Simulation summary

Within r²SCAN+rVV10, La<sub>3</sub>YS<sub>6</sub> (R-3, #148) (T = 600 K) is found to have a heat-carrier mean free path (median) of 35 nm, a κ-weighted median phonon speed of 2.1 km s⁻¹ and a median relaxation time τ of the heat carriers of 16 ps.
Within DFT (r2SCAN), Sn(SO3)2 (P21/c) is found to have an ε<sub>inf</sub> of 3.05, a vibrational part of the static dielectric constant of 4.41, a refr. index of 1.75, a n<sub>max</sub> − n<sub>min</sub> of 0.116, a below-gap reflectance of 0.074 and an electronic part of the polarisability (α<sub>el</sub>) of 12.5 Å³ per formula unit.